Y5Sb4S (I4/m) by r2SCAN -> net spin moment 0.00 μB/atom
La3RhSn (Pnma) by r2SCAN -> rigidity modulus 11 GPa, modulus of elasticity 32 GPa
aluminum diboride (P6/mmm) by r2SCAN -> width of the transparency window above the lowest plasmon 0.70 eV, spectral bandwidth of optical hyperbolicity 0.17 eV, C* 14, CIELAB lightness 81, a* (+ red, − green) 5, b* color value (+ yellow, − blue) 13
Ti2VMo2 (I4/mmm) by r2SCAN -> ω_max(Γ) without LO-TO splitting 287 1/cm, minimum optical vibrational frequency 79 1/cm, phonon ω_rms 177 1/cm